DFT results

[PET-OMat-S (machine-learned potential)] CoFeCaAs2 (I-4m2, No. 119): formation energy per atom = -0.56 eV atom⁻¹
[GGA-PBEsol] WVTi3C5 (R3m, No. 160): formation energy per atom = -0.71 eV atom⁻¹
[LDA] BiTaC2 (R3m): formation energy per atom = 0.77 eV atom⁻¹
[GGA-PBEsol] zinc-blende SiGe (F-43m): formation energy per atom = 0.03 eV atom⁻¹
[PET-OMAD-S (machine-learned potential)] Ti3W (R-3m, No. 166): formation energy per atom = 0.05 eV atom⁻¹
[r²SCAN] SnMg2SiO6 (R3, No. 146): formation energy per atom = -2.60 eV atom⁻¹
[GGA-PBE] In3Ga2AlSb6 (Cm): formation energy per atom = -0.12 eV atom⁻¹
[r²SCAN] Zr3SiO8 (Pmmm, No. 47): formation energy per atom = -3.15 eV atom⁻¹
[SevenNet-0 (machine-learned potential)] PbSrZrSnO6 (P4/mmm): formation energy per atom = -2.32 eV atom⁻¹
[LDA] NiCoGeSi (Pmm2, No. 25): formation energy per atom = -0.38 eV atom⁻¹
[GGA-PBEsol] Pt3Pd2 (R-3m, No. 166) (remark: doubtful: it includes the strain energy of another functional's geometry): formation energy per atom = -0.01 eV atom⁻¹
[GGA-PBEsol] Sr2Pd2Zn (C2/c): formation energy per atom = -0.57 eV atom⁻¹
[TPSS] NbHf5N6 (P-3m1, No. 164) (remark: doubtful: it includes the strain energy of another functional's geometry): formation energy per atom = -1.73 eV atom⁻¹
[TPSS] MoVHf2Si4 (Pmmm, No. 47) (remark: doubtful: it includes the strain energy of another functional's geometry): formation energy per atom = -0.30 eV atom⁻¹
[SCAN] VWTa3C5 (Imm2, No. 44) (remark: doubtful: it includes the strain energy of another functional's geometry): formation energy per atom = -0.39 eV atom⁻¹
[GGA-PBEsol] Ga2AlBSb4 (R3m): formation energy per atom = 0.13 eV atom⁻¹
[AM05] AlGaSe3 (Cm, No. 8): formation energy per atom = -0.60 eV atom⁻¹
[GGA-PBE] AlAg3 (I4/mmm, No. 139): formation energy per atom = -0.06 eV atom⁻¹
[GGA-PBE] Pt2GeSi (P21/m, No. 11) (remark: doubtful: it includes the strain energy of another functional's geometry): formation energy per atom = -0.56 eV atom⁻¹
[MACE-MPA-0 (machine-learned potential)] RhCu (P-6m2): formation energy per atom = 0.07 eV atom⁻¹
[GGA-PBEsol] TiSiC2 (P3m1): formation energy per atom = -0.13 eV atom⁻¹
[LDA] cubic TaPb2ScO6: formation energy per atom = -2.73 eV atom⁻¹
[RPBE] SnPbBa2Se6 (P4/mmm, No. 123) (remark: doubtful: it includes the strain energy of another functional's geometry): formation energy per atom = -0.69 eV atom⁻¹
[r²SCAN] AgNb (Pmma, No. 51): formation energy per atom = 0.29 eV atom⁻¹
[GGA-PBEsol] Ba2TiMoS6 (P-3m1): formation energy per atom = -1.48 eV atom⁻¹
[r²SCAN] GaAlIn2P2As2 (Fmm2, No. 42) (remark: doubtful: it includes the strain energy of another functional's geometry): formation energy per atom = -0.46 eV atom⁻¹
[GGA-PBEsol] Ti3ZrN4 (Pm-3m, No. 221): formation energy per atom = -1.86 eV atom⁻¹
[GGA-PBEsol] Cd2HgZn3S6 (P3m1): formation energy per atom = -0.63 eV atom⁻¹
[GGA-PBE] VNaO2 (C2/m, No. 12) (remark: doubtful: it includes the strain energy of another functional's geometry): formation energy per atom = -2.05 eV atom⁻¹
[GGA-PBE] Ni3IrSi4 (R3, No. 146): formation energy per atom = -0.46 eV atom⁻¹
[GGA-PBEsol] NiCo2Al (P21/m, No. 11): formation energy per atom = -0.21 eV atom⁻¹
[GGA-PBE] Cu2H2OS (Pm): formation energy per atom = -0.28 eV atom⁻¹